Q: What does GGA-PBEsol give for monoclinic Zn2CdMg2PbSe6 (#8)?
A: The polycrystalline shear modulus in the Voigt-Reuss-Hill approximation is 14.00 GPa, the Young's modulus (Voigt–Reuss–Hill average) is 37.87 GPa, the highest zone-center phonon frequency of the computed cell is 306.1 cm^-1, the ν_VRH is 0.353, the polycrystalline longitudinal elastic wave velocity vl is 3.433 km/s and the transverse sound velocity vt of the polycrystalline aggregate is 1.637 km/s.

Q: What does PET-MAD-S 1.6 (machine-learned potential) give for orthorhombic MoWVSi6 (#42)?
A: The polycrystalline shear modulus in the Voigt-Reuss-Hill approximation is 171.0 GPa, the Young's modulus (Voigt–Reuss–Hill average) is 395.4 GPa, the ν_VRH is 0.156, the polycrystalline longitudinal elastic wave velocity vl is 7.697 km/s, the transverse sound velocity vt of the polycrystalline aggregate is 4.912 km/s and the Debye temperature (elastic) is 683.6 K.